Calculated properties

Hg2InSe3I (space group P21) / r2SCAN+rVV10 / me* 0.14 mₑ
SrAlSiH (space group P-3m1, #164) / DFT (r2SCAN) / optical dielectric constant calculated with r2SCAN 12.83
LaIr5Pd2Ga9 (space group I4mm) / DFT (r2SCAN) / calculated band gap 0.00 eV
BaTaO3 (space group Pm-3m, #221) / DFT (r2SCAN) / logarithmic average phonon frequency ω_log 33.9 meV / r2SCAN-calculated λ × mean-squared phonon energy 478 meV²
Li2InGe (space group Fm-3m, #225) / DFT (r2SCAN) / magnetization M 0.00 μ_B/atom
YNi2ScO6 (space group R3, #146) / hybrid DFT (HSE06) / calculated band gap 2.56 eV
KSrBr3 (space group R-3, #148) / r2SCAN+rVV10 / highest value of the Brillouin figure n⁷p²/(ρv) 204.3 10⁻⁹ m² s/kg / pressure dependence of the mean index of refraction d⟨n⟩/dP 28.30 10⁻³ per GPa / maximum stress-optic coefficient 18.65 per TPa / maximum M2 (longitudinal acoustic mode) 23 10⁻¹⁵ s³/kg
KAlSi (space group P4/nmm, #129) / phonons alone in r2SCAN, at 300 K / electron mean free path λ at room temperature (r2SCAN) 8.3 nm
BiTaO4 (bismuth tantalate) (space group C2221, #20) / DFT (r2SCAN) / electronic contribution to the dielectric constant 3.81 / minimum optical phonon frequency at q = 0 52 cm⁻¹ / frequency of the highest optical mode at the Γ point (LO–TO splitting included) 914 cm⁻¹
GaTeCl (space group Pnnm) / HSE06+D3 / magnetization M 0.00 μ_B/atom
Rb7CaLu6F27 (space group R3, #146) / DFT (r2SCAN) / magnetization M 0.00 μ_B/atom
NiHfS2Br2 (space group R-3m, #166) / HSE06+D3 / calculated band gap 2.07 eV
HBO2 (space group Cc) / DFT (r2SCAN) / electronic contribution to the dielectric constant 2.69 / minimum optical phonon frequency at q = 0 204 cm⁻¹ / frequency of the highest optical mode at the Γ point (LO–TO splitting included) 3336 cm⁻¹
BaAgO2 (space group P42/mmc, #131) / DFT (r2SCAN) / magnetization M 0.00 μ_B/atom
Mn2FeB4 (space group Immm, #71) / DFT (r2SCAN) / largest local moment 2.50 μ_B / magnetization 1.48 T / magnitude of the spin polarization at the Fermi level 14 % / energetic preference for ferromagnetism over the lowest-lying alternative ordering 76 meV per magnetic atom
K8Li6Be6GeF30 (space group Pm-3, #200) / r2SCAN, of the electrons alone, at long wavelengths / birefringence Δn 0.000 / index of refraction 1.300